Computed values

bare Pnma-NiSi(010) (shortest cell edge along b), Cl atom (bonded to Ti) of intact adsorbed TiCl4, areal coverage of 0.89 per square nanometer | r²SCAN ΔSCF on r²SCAN+rVV10 geometries (remark: its lab check passed, but had no case like this; the thin slab distorts; the surface is metastable, as it has a lower form; may be in another magnetic state; at best metastable, as a reacted form is lower) | Cl 2p3/2 core-level binding energy relative to EF (calibrated against one experimental peak) 197.99 eV
the gas-phase ligand exchange Pt(acac)2 + AlH(CH3)2 → PtH(acac) + Al(acac)(CH3)2, acac: acetylacetonate | transition-state theory with Eckart tunneling on ωB97M-V//ωB97X-D3(BJ) (remark: not checked against measurements; overstated, as the saddle lies below the reactants; the pair may be trapped as a complex) | high-pressure-limit log₁₀(reaction efficiency per collision) at 100 °C -2.7 | high-pressure-limit log₁₀(reaction efficiency per collision) at 200 °C -3.3 | high-pressure-limit log₁₀(reaction efficiency per collision) at 300 °C -3.7 | high-pressure-limit log₁₀(reaction efficiency per collision) at 400 °C -3.9
HexSH adsorbed on bare Mo(110), molecular adsorption, coverage 0.89 nm⁻² | vdW-DF2 (remark: the same calculation in r2SCAN+rVV10 missed its lab check; at best metastable, as a reacted form is lower in r2SCAN+rVV10) | adsorption energy, defined as E(adsorbate/surface) − E(surface) − E(free adsorbate) -1.26 eV
Σ9 (114)[1-10] symmetric tilt grain boundary in diamond-cubic Si | r2SCAN meta-GGA (remark: a lower structure may exist; may depend on the cell's size) | radius of the largest interstitial hole, to the nearest nucleus 2.93 angstrom
cyclo[CCCHCHCH] adsorbate on Ni-terminated Ni2Si(100) in the δ phase (setting with b < a < c) | rev-vdW-DF2 (remark: this method missed its lab check) | formation energy (reference species: CH4(g), H2(g)) 5.88 eV
aqueous cleavage of the Si-O bond of SiF3-OSi(CH3)3 (a cluster model of a silylated oxide or low-k film) by H3PO4, associative attack at 1 molar etchant, with 3 more water molecules included explicitly | PBE0-D3(BJ)/SMD//B3LYP-D4 (remark: this method missed its lab check; in ωB97M-V/SMD it lies below a neighboring minimum, so is no barrier from that side) | relative Gibbs energy of the third transition state (hydrogen transfer, 25 °C, separated reactants = 0) 28.9 kJ mol⁻¹
bare m-HfO2(001) surface, ordered monolayer of the amine C4H11N (R-NH2 → RNH2*, R = butyl), 3.79 molecules/nm², 1 per cell | rev-vdW-DF2 (remark: this kind of calculation missed its lab check; such changes were mostly too negative) | vacuum level shift ΔE_vac on coating, excluding band bending -2.51 eV
TaSi2 in P6222, F migration by the interstitial mechanism, in the fastest direction, nearly isotropic, under 1 bar of F2, as if the solution stayed dilute and no compound formed | RPBE + harmonic transition-state theory on rescaled r²SCAN geometries and vibrations (remark: not checked against measurements) | common logarithm of the permeability coefficient in atoms per metre per second at 100 °C -7.6 | common logarithm of the permeability coefficient in atoms per metre per second at 400 °C 3.8 | common logarithm of the permeability coefficient in atoms per metre per second at 800 °C 9.1
Σ19 (32-50)[0001] symmetric tilt grain boundary in hcp Hf | r2SCAN meta-GGA (remark: not checked against measurements) | ideal work of cleavage of the bulk crystal on the GB planes 4.07 J m⁻²
Al2Y in Fd-3m, Al lattice sites left vacant at random, Al-site fraction 9%, overall site fraction 5.9/100 | r²SCAN on PBEsol geometries | DOS at EF 0.58 states/(eV atom)
TiBr4 + N2H4 → Ti(NH2NH)Br3 + HBr (gas-phase protonolysis) | ωB97M-V on a saddle from the learned potential OrbMol-v2 (remark: not checked against measurements; DFT didn't confirm this saddle) | electronic energy of the transition state for step 1 of 2 on the singlet pathway relative to the separated reactants -4.3 kJ mol⁻¹
InGaZnO4:Sn (R3m, 11.1% substitution on the Ga site, [Sn] = 1.4×10²¹ cm⁻³), gallium and zinc occupying different crystal layers, neutral dopant superlattice, r2SCAN cell parameters of the undoped host, SOC excluded | r2SCAN meta-GGA (remark: the same calculation in HSE06 missed its lab check) | m*_opt ∥ c (undoped host, rigid bands, same n) 0.519 mₑ | m*_opt ⊥ c (undoped host, rigid bands, same n) 0.444 mₑ
polar orthorhombic (Pca21) HfO2 with N on 3.12% of the anion sites and F on 3.12% of the anion sites, Hf32O60N2F2 cell at its equilibrium lattice parameters | r²SCAN+rVV10 | mean strain-clamped static permittivity, electronic plus ionic 20.7 | clamped static relative permittivity along a (long axis) 18.7 | κ along b (static, fixed strain) 21.7 | low-frequency dielectric constant along [001], the polar axis, at constant strain 21.7
gas-phase ligand exchange SiH3N(CH3)2 + Al(C2H5)3 → SiH3CH2CH3 + Al(N(CH3)2)(C2H5)2 | PW6B95-D3(BJ)//ωB97X-D3(BJ) (remark: not checked against measurements) | enthalpy of reaction at 298 K -53.4 kJ mol⁻¹
2×1-reconstructed Si0.5Ge0.5(100) surface, one F per dimer atom, etch step (*Si)2(*SiF)GeF → the surface without it + GeF2(g) (GeF2 leaving, with its neighbour's F), Ge site with initial d(Ge–F) = 1.74 Å and d(Ge–Si) = 2.40, 2.41, 2.46 Å, 1.22 nm² supercell | r²SCAN+rVV10 (remark: this method missed its lab check on desorption; for the first to leave a perfect terrace; one random arrangement of the alloy; other bonds change too) | reaction energy including product desorption 4.39 eV
α-MoTe2, silicon atom occupying a tellurium lattice site (Si(Te)) | DD-RSH-CAM (remark: a lower state may be missing) | (1-/0) defect level above the top of the valence band 1.01 eV | (1-/0) defect level below the bottom of the conduction band 0.13 eV
CH3C(CH2)C(CH3)CHO(a) → CH3C(CH)C(CH3)CHO(a) + H(a) on the Ru(10-15) facet | rev-vdW-DF2 (remark: not checked against measurements) | energy of reaction with all species adsorbed separately 0.23 eV
gaseous SnEt3 | PBE0-D3(BJ) | magnitude of the dipole moment 0.51 D | highest occupied molecular orbital (HOMO) energy -5.19 eV | calculated E_LUMO − E_HOMO 2.82 eV | vibrational zero-point energy 508.8 kJ mol⁻¹ | standard absolute molar entropy, 298 K 457 J/(mol K) | harmonic wavenumber of the strongest infrared band 3029 cm-1
1,3-dimethylimidazol-2-ylidene adsorbed on amorphous SiO2 with 4.1 OH per nm², molecular adsorption, coverage 0.69 nm⁻² | RPBE-D3//r²SCAN+rVV10 (remark: the same calculation in r2SCAN+rVV10 missed its lab check; one small patch, and a learned potential made the glass; the surface is metastable, as it has a lower form; at best metastable, as a reacted form is lower in r2SCAN+rVV10) | adsorption energy, defined as E(adsorbate/surface) − E(surface) − E(free adsorbate) -1.16 eV
alpha-As2Te3 in C2/m, ruthenium interstitial defect (Ru(i)), at the chemical-potential limit giving the lowest formation energy, Δμ(Ru) = -1.46 eV (elemental reference) | r²SCAN+rVV10 with HSE06 band edges (remark: a lower state may be missing; not checked against measurements) | defect formation energy of the +4 charge state for EF at the valence band edge 1.81 eV | defect formation energy of the +2 charge state for EF at the valence band edge 1.38 eV | defect formation energy of the +1 charge state for EF at the valence band edge 1.92 eV | defect formation energy of the 0 charge state for EF at the valence band edge 2.17 eV | E_form (EF at midgap) 2.14 eV
gas-phase dissociation Mo(NtBu)2(NMe2) → Mo(NtBu)2 + NMe2 | r²SCAN-D4//ωB97X-D3(BJ) (remark: not checked against measurements; a ground state's spin is unsure) | bond dissociation energy at 0 K 3.50 eV
the gas-phase dissociation MgBr(OH) → MgBr + OH | PBE0-D3(BJ)//ωB97X-D3(BJ) (remark: not checked against measurements) | bond dissociation energy at 0 K 4.35 eV
an adlayer of (CH3)3CN on Si-terminated Mo3Si(110), 1.35 nm² cell | r²SCAN+rVV10//rev-vdW-DF2 (remark: not checked against measurements) | ΔEf per adsorbate at θ = 0.7 nm⁻² (ref. CH4(g), NH3(g), H2(g)) 2.23 eV | ΔEf per adsorbate at θ = 1.5 nm⁻² (ref. CH4(g), NH3(g), H2(g)) 2.21 eV | ΔEf per adsorbate at θ = 2.2 nm⁻² (ref. CH4(g), NH3(g), H2(g)) 2.22 eV | ΔEf per adsorbate at θ = 3.0 nm⁻² (ref. CH4(g), NH3(g), H2(g)) 2.35 eV | ΔEf per adsorbate at θ = 3.7 nm⁻² (ref. CH4(g), NH3(g), H2(g)) 2.83 eV
electron attachment to an isolated Al(OAc)2 molecule with dissociation into neutral Al(OAc) and the OAc⁻ anion | CCSD(T)//ωB97X-D3(BJ) (remark: not checked against measurements) | thermochemical reaction threshold ΔE(0 K) 0.67 eV
MoSi2(10-11) surface reaction SiClI* → SiI* + Cl* (hexagonal crystal structure, Si-terminated slab) | harmonic transition-state theory on optB88-vdW//rev-vdW-DF2 (remark: the same calculation in rev-vdW-DF2 missed its lab check on barriers; the surface itself rearranges) | decadic logarithm of the forward rate coefficient in s⁻¹ at 200 °C 8.3 | decadic logarithm of the forward rate coefficient in s⁻¹ at 300 °C 8.9 | decadic logarithm of the forward rate coefficient in s⁻¹ at 400 °C 9.4
gaseous AuCl(PMe3), name: chloro(trimethylphosphine)gold | ωB97M-V//ωB97X-D3(BJ) (remark: not checked against measurements; the ion is at best metastable) | vertical detachment energy of the anion (weakly bound fragments) 2.44 eV
wz-GaN with a cation-site Y concentration of 33.3%, (0001) film with εxx = εyy = 0% in the film plane, one Ga32Y16N48 SQS supercell, all dipoles reversed together via the layered hexagonal structure | r2SCAN meta-GGA | c-axis spontaneous polarization, half the polarization change on switching 106.0 μC/cm2
t-Hf0.5Zr0.5O2 (110) slab in vacuum (P42/nmc, 6 cation layers), indexed on a 3.6 × 3.6 × 5.2 Å cell, Hf and Zr in alternate planes, in-plane lattice relaxed, with areas as cut, bare | HSE06 on r²SCAN+rVV10 geometries (remark: not checked against measurements; the k-mesh can miss a band edge) | E_vac − E_VBM averaged over both surfaces 8.39 eV | electron affinity averaged over both surfaces 3.33 eV | calculated Eg (counting any surface states) 5.07 eV
Al2O3 on Ga-terminated GaAs(001), Al atom (bonded to 5 O at 1.82 to 1.93 Å; 6.4 Å into the amorphous Al2O3 from the interface) in a stack | HSE06 ΔSCF (remark: atoms' shifts narrowly missed their lab check; one small model of the interface; the frozen core made Al's shifts 12% off in test molecules) | Al 2p BE shift (reference: mean peak position inside the amorphous Al2O3 film) 0.92 eV
gas-phase reaction Ru(cymene)(tmm) → Ru(tmm) + cymene, cymene: p-cymene, tmm: trimethylenemethane | PBE0-D3(BJ) (remark: not checked against measurements) | reaction enthalpy at 298 K 296.2 kJ mol⁻¹ | reaction entropy ΔS at T = 298 K and p = 1 bar 200 J/(mol K)
bare W(110) slab, reaction AlCl3 → AlCl2* + Cl* at a full inhibitor layer of (dimethylamino)trimethylsilane (bound by SiMe3(NMe2) → SiC5H14N* + ½ H2; 2.0 per nm²), less one molecule per cell,, 1.48 nm² periodic slab, gas held at 10 Pa | transition-state theory on rev-vdW-DF2//r²SCAN+rVV10 (remark: not checked against measurements; the product can fall back, so it assumes a further step that takes 1 s; with estimated vibrations) | log10 of the site-normalized net reaction rate in s⁻¹ at 150 °C, with competing channels neglected -0.3 | log10 of the site-normalized net reaction rate in s⁻¹ at 250 °C, with competing channels neglected -0.2 | log10 of the site-normalized net reaction rate in s⁻¹ at 350 °C, with competing channels neglected -0.2
[Hf(C2O4)(OH)2(H2O)3](aq), pentagonal bipyramidal, singlet, ligand bound by 2 carboxyl O; ligand, in any protonation state: oxalate | ωB97M-V/SMD//B3LYP-D4 with no outer waters | smallest Wiberg index between hafnium and a coordinated carboxyl oxygen 0.44 | highest Hf–O(carboxyl) Wiberg bond order 0.47 | lowest Hf–OH Wiberg bond index 0.80 | maximum hafnium–hydroxide bond order (Wiberg) 0.89 | min. Hf–O(aqua) Wiberg bond order (WBO) 0.32 | maximum Hf–OH₂ Wiberg bond index 0.34